Simulation summary

DFT (PBEsol) run on intermetallic Pd4NiCu3 (space group P4/mmm) finished: density of states within about 0.4 eV of the Fermi level = 1.006 states/eV per atom, spin polarisation near the Fermi level = -31.85 %, largest spin moment on one atom = 0.853 μB, magnetocrystalline anisotropy (positive for an easy axis) = -0.021 meV/atom, magnetocrystalline anisotropy per volume (positive for an easy axis) = -0.264 MJ/m³, orbital moment of the most magnetic element = 0.097 μB